| Crystal | Symmetry | experiment | Functional | Remark | ΔH_f [eV per atom] |
|---|---|---|---|---|---|
| VAgBaLiSe4 | I-4 | - | PET-OMat-S (machine-learned potential) | - | -1.0 |
| InSc8 | I4/mmm | - | DFT-HSE06 | - | -0.1 |
| Zn5Sr | P6/mmm | - | DFT (LDA) | - | -0.2 |
| AlGaB2N4 | R3m | - | DFT-PBEsol | - | -0.8 |
| ZnCoRhTa | I-4m2 | - | DFT-r2SCAN | - | -0.4 |
| RhLuF6 | R-3 | - | r2SCAN-L | - | -2.9 |
| PbSr3Se4 | Pmmm | - | PET-MAD-S 1.6 (machine-learned potential) | - | -2.0 |
| V2Ta2CN | Imm2 | - | r2SCAN+SOC | - | -0.7 |
| GaLiSiSe4 | I-4 | - | DFT-r2SCAN | - | -0.8 |
| Zn2Hf | P-3m1 | - | optB86b-vdW | - | -0.1 |
| MgHfIrZn | F-43m | - | DFT-r2SCAN | - | -0.5 |
| Al4Sn2TeS | I-4 | - | DFT-PBEsol | - | -0.2 |
| BaAgO4 | P-1 | - | DFT-HSE06 | - | -0.8 |
| HfNi2Ge | P63/mmc | - | DFT-r2SCAN | - | -0.6 |
| Li3AgSi2O6 | P21 | - | WC | doubtful: it includes the strain energy of another functional's geometry | -2.2 |
| CuFrO2 | Cmcm | - | DFT-r2SCAN | - | -1.1 |
| Ag4Rh | I4/m | - | DFT-r2SCAN | - | 0.1 |
| LiNa5Cl3Br3 | P1 | - | r2SCAN+rVV10 | - | -1.9 |
| WTiCAs | P63mc | - | DFT-r2SCAN | - | -0.6 |
| PbZr2AsTe2 | P-4m2 | - | r2SCAN+rVV10+SOC | - | -0.8 |
| Ga2HgSc3 | P4/mmm | - | rVV10 | doubtful: it includes the strain energy of another functional's geometry | -0.5 |
| HfNbSi2O7 | C2 | - | DFT (LDA) | doubtful: it includes the strain energy of another functional's geometry | -3.0 |
| ordered Sn0.2Ge0.7Si0.1 | Cm | - | BEEF-vdW | - | 0.0 |
| MnAlPb | I4mm | - | DFT-HSE06 | doubtful: it relaxed to a cell whose proportions differ from the given one's by over 8% | 0.2 |
| AlB4N4P | R3m | - | DFT-PBEsol | - | -0.7 |
| Zn7S3Te4 | Imm2 | - | r2SCAN+SOC | doubtful: it includes the strain energy of another functional's geometry | -0.7 |
| Mo2VTa2 | R-3m | - | BLYP | - | -0.1 |
| Mn3Si | Pm-3n | Mn3Si (Fm-3m): formation enthalpy -103 kJ/mol, or -0.268 eV/atom (298 K) | DFT-r2SCAN | doubtful | 0.0 |
| PdMoTi2 | Fm-3m | - | DFT-PBEsol | - | -0.4 |
| BeHg5Se2Te4 | P3m1 | - | DFT-HSE06 | doubtful: it includes the strain energy of another functional's geometry | -0.3 |
| ordered Sr0.75Ba0.25S | P4/mmm | - | PBEsol+D3 | - | -2.4 |
| VW3 | Immm | - | r2SCAN+D3(BJ) | - | -0.1 |